Calculated properties

* Ca2Si5N8 in Cc: HSE06, on the structure from r2SCAN electronic permittivity in HSE06 3.92
* thortveitite-type In2Ge2O7 in C2/m: HSE06, on the structure from r2SCAN electronic permittivity in HSE06 3.41
* Ba2Zn7F18 in P-1: HSE06, on the structure from r2SCAN electronic permittivity in HSE06 2.34
* CsSb2F7 in C2/c: HSE06, on the structure from r2SCAN electronic permittivity in HSE06 2.46
* ZB indium(III) phosphide: HSE06, on the structure from B3LYP electronic permittivity in HSE06 9.53 [measured: electronic permittivity 9.61 (zincblende, from oscillator fit, infrared reflectance)]
* PoO2 in Fm-3m: HSE06, on the structure from r2SCAN+rVV10 electronic permittivity in HSE06 6.99
* Y2FeSbO7 in Imma: HSE06, on the structure from r2SCAN+U electronic permittivity in HSE06 4.20
* CoTi2O5 (cobalt dititanate) in Cmcm: HSE06, on the structure from r2SCAN+U electronic permittivity in HSE06 4.81
* PbS (lead sulphide) in Pnma: HSE06, on the structure from r2SCAN+rVV10 electronic permittivity in HSE06 11.02 [measured: PbS (cubic, Fm-3m): electronic permittivity 17]
* Sr6CaSn(BO3)6 in R-3: HSE06, on the structure from r2SCANh electronic permittivity in HSE06 2.91
* Li5Mn6O12 in P1: HSE06, on the structure from r2SCAN+U electronic permittivity in HSE06 4.45